Calculated properties

When Bi substituting for Te (site 2 of 3) in Zn3SeTe2 (Pmm2) (1 in 8) is calculated with r²SCAN, the energy of substitution is 2.06 eV. We ran GGA-PBEsol on Ge substituting for As (site 7 of 7) in In5Ga2As7 (P1) (1 in 14) and found that its energy of substitution is 1.06 eV. We ran PET-OMat-S+D3(BJ) (machine-learned potential) on Zn substituting for Te in hexagonal GaTe (P63/mmc) (1 in 16) and found that its energy of substitution is 2.30 eV. When vanadium substituting for Ti in Cu3Au-type Ir<sub>3</sub>Ti (substitution level 1/8) is calculated with MS-PBEl (remark: doubtful: it includes the strain energy of another functional's geometry), the energy of substitution is 0.75 eV. We ran OFR2 on Ge substituting for Al (Ge<sub>Al</sub>) in tetragonal AlInZrHf (No. 99) (substitution level 1/8) (remark: doubtful: it includes the strain energy of another functional's geometry) and found that its energy of substitution is -0.21 eV. We ran r²SCAN on Cu substituting for Au (Cu<sub>Au</sub>) in tetragonal AuCo<sub>2</sub>Hf<sub>5</sub> (No. 140) (substitution level 1/4) and found that its energy of substitution is 1.13 eV. We ran SevenNet-0 (machine-learned potential) on H substituting for O (site 1 of 3) in LaB3O6 (C2/c) (1 in 36) and found that its energy of substitution is 4.26 eV. We ran r²SCAN on N substituting for S (N<sub>S</sub>) in tetragonal Pb<sub>2</sub>SSe (No. 99) (substitution level 1/8) (remark: doubtful: it includes the strain energy of another functional's geometry) and found that its energy of substitution is 3.48 eV. We ran HSE on Al substituting for Ge (Al<sub>Ge</sub>) in cubic Cr<sub>3</sub>Ge (No. 223) (substitution level 1/8) and found that its energy of substitution is 0.20 eV. We ran GGA-PBEsol on Ge substituting for Nb (Ge<sub>Nb</sub>) in fergusonite NbLaO<sub>4</sub> (substitution level 1/4) and found that its energy of substitution is 5.94 eV. When Ba substituting for Rb in Cs3RbCu2As2 (Pm) (1 in 4) is calculated with r²SCAN, the energy of substitution is 0.11 eV. When Zn substituting for Cu (Zn<sub>Cu</sub>) in tetragonal Cu<sub>4</sub>SrAs<sub>2</sub> (No. 136) (substitution level 1/16) is calculated with PET-OMat-S (machine-learned potential), the energy of substitution is -0.09 eV. When Ba substituting for Rb (next to 4 Au and 2 Br) in Rb3AuBr2 (I4/mmm) (1 in 15) is calculated with r2SCAN+D3(BJ) (remark: doubtful), the energy of substitution is -0.56 eV. We ran HSE on Ta substituting for Cu in B2 PdCu (Pm-3m) (1 in 16) and found that its energy of substitution is -2.38 eV. When Rh substituting for Ge (Rh<sub>Ge</sub>) in rhombohedral GeBi<sub>2</sub>Te<sub>4</sub> (No. 166) (substitution level 1/4) is calculated with rev-vdW-DF2, the energy of substitution is 0.77 eV. We ran GAM on Zr substituting for Bi in MgBi2O6 (P42/mnm) (1 in 8) and found that its energy of substitution is -5.13 eV.